DFT results

According to MACE-MPA-0 (machine-learned potential), PdPtSi<sub>2</sub> in Pmc2<sub>1</sub>, orthorhombic ((010) biaxial strain, ε = +3.6%) has a total energy per atom referenced to zero strain of 24.03 meV/atom and a half-trace of the in-plane stress tensor (compression negative) of 6.683 GPa.